Computed values

formula, space group, system, theory, remark, magnetic moment [μB/atom]
NiCdCl4, No. 12, -, LDA (VWN)+U, -, 0.33
MnKF5, No. 64, -, PBE+U, -, 0.43
Fe2RbCsF8, No. 129, -, PBE+U, -, 0.00
TbRhSi3, I4mm, +1.5% biaxial strain in the (001) plane, DFT-PBE, -, 1.16
ordered MnSe0.75Te0.25, No. 8, lattice parameters set to Zn4Se3Te values, DFT-PBEsol, -, 2.35
L12 MnZn3, Pm-3m, -, DFT-PBEsol, not the ground state, 0.65
VMnCuF6, No. 102, -, MS2, -, 0.83
Ni6PtMn, No. 123, at a pressure of 10 GPa, DFT (LDA), -, 0.76
Ru5Cu3, Im-3m, at 4 GPa, DFT-PBEsol, -, 0.37
InCuF4, No. 65, -, PBE+U, -, 0.02
Na4Li2MnO4, P42/nmc, -, PBE+U, -, 0.46
TlMnF3 (thallium manganese fluoride), No. 221, "uniaxial strain ∥ [001]: +2.25%, transverse dimensions constant", DFT (LDA), -, 0.00
NiCuF4, No. 65, uniaxially strained by -1.5% along [100], WC, -, 0.30
thortveitite-type manganese(II) pyrophosphate, No. 12, "(100) biaxial strain, ε = -0.5%", DFT (r2SCAN), -, 0.91
Eu2SrAs4, No. 43, -, PBE+U, -, 2.00
AuCuFe2Bi2, P-4m2, -, DFT-PBE, -, 0.81
PdNd2O4, No. 139, -, DFT-PBE, doubtful, 0.88
MnCo3Fe4, No. 123, -, AM05, -, 2.03
Al2CoTa3C, No. 227, -, DFT-PBE, -, 0.00
PdCo2Pt3Ni2, P4mm, -, DFT-PBEsol, -, 0.82
SbVSe2Te2, P2/m, +2% biaxial strain in the (100) plane, DFT-PBEsol, -, 0.00
MoV2TaO6, No. 146, uniaxially strained by -1% along [0001], DFT-PBE, -, 0.31
CsCl-type CoSi, Pm-3m, -, PW91, -, 0.26
RuCo3Si4, R3, +1% biaxial strain in the (0001) plane, DFT-PBEsol, -, 0.11
Fe7Co4Ni3, Pm, -, RPBE, -, 1.86
CrVO4-type PVO4, Cmcm, -2.4% uniaxial strain along [100], DFT-PBE, not the ground state, 0.33
MnHfSi, P63/mmc, on the lattice of BeHfSi, DFT-PBE, -, 0.00
MnCaTe2, No. 12, "uniaxial strain ∥ [010]: -2.25%, transverse dimensions constant", DFT-PBE, -, 0.00
SnNiAg2, No. 225, lattice parameters set to Cu2NiSn values, DFT (r2SCAN), -, 0.00
MoCr2O9, No. 65, lattice parameters set to W2MoO9 values, DFT-PBE, -, 0.04
CoRu4, No. 166, -, DFT-PBEsol, -, 0.28
olivine-type lithium iron arsenate, -, -, DFT (r2SCAN), -, 0.00